Simulation summary

formula & symmetry & theory & calculated excess of the optical onset over the energy gap [eV] & direct-transition absorption onset at α = 10 × 10⁴ cm⁻¹ [eV] & α at 589 nm (direct transitions only) [per μm] & ideal solar cell efficiency for a 0.5 μm thick absorber with direct absorption only [%] \\
\hline
Rb2YPuTe4 & No. 10 & r²SCAN+rVV10 shifted to the HSE06 gap & 0.54 & 3.15 & 0.41 & 13.0 \\
ilmenite-type TiSnO3 & No. 148 & r²SCAN+rVV10 shifted to the HSE06 gap & 0.48 & 3.25 & 0.00 & 10.9 \\
ScAsSe & No. 62 & r²SCAN shifted to the HSE06 gap & 0.69 & 1.36 & 30 & 6.6 \\
Sr2Bi2O2Se3 & No. 12 & r²SCAN shifted to the HSE06 gap & 0.13 & 2.52 & 2.6 & 23.7 \\
CuCrSnS4 & No. 74 & r²SCAN shifted to the HSE06 gap & 0.18 & 2.33 & 4.7 & 27.6 \\
Tl2YAcSe4 & No. 10 & r²SCAN+rVV10 shifted to the HSE06 gap & 0.82 & 3.45 & 0.00 & 7.3 \\
Cs2Cd2Te2S & No. 12 & r²SCAN+rVV10 shifted to the HSE06 gap & 0.10 & 2.98 & 0.00 & 10.6 \\
Rb2OsBr4Cl2 & No. 12 & r²SCAN+rVV10 shifted to the HSE06 gap & 0.49 & 2.66 & 3.7 & 16.4 \\
RbBiSe2 & No. 166 & r²SCAN+rVV10 shifted to the HSE06 gap & 0.55 & 2.47 & 0.00 & 13.2 \\
NaIn2PaBr8 & No. 10 & r²SCAN+rVV10 shifted to the HSE06 gap & 0.23 & 1.86 & 12 & 24.8 \\
Lu2PoS2 & No. 71 & r²SCAN+rVV10 shifted to the HSE06 gap & 0.36 & 2.61 & 0.00 & 11.7 \\
Ba3V4S13 & C2/c & r²SCAN+rVV10 shifted to the HSE06 gap & 0.11 & 2.43 & 6.3 & 21.5 \\